DFT results

DFT (PBEsol) run on zinc-blende GaP in F4̄3m, (001) plane strained biaxially by -1.5% finished: ρ = 4.228 g/cm^3, average distance from each atom to its closest neighbor = 2.342 Å, minimum distance from P to its nearest neighbors = 2.342 Å, maximum distance from P to its first-shell neighbors = 2.342 Å, perpendicular strain ε⊥ along the (001) normal = 1.326 %; vs experiment: unstrained GaP (zincblende, F-43m): density 4.14 g/cm³ (300 K)